## CrIr5Mo2 (space group Amm2, orthorhombic)
N12 results
density of electronic states g(E) within roughly 0.4 eV on either side of the Fermi level: 0.740 states/eV per atom

## Cu7Ni (space group P2/m, monoclinic), neutral missing copper atom (site 2 of 5), periodic cell with 32 atoms
DFT (PBEsol) results
density of electronic states g(E) within roughly 0.4 eV on either side of the Fermi level: 0.461 states/eV per atom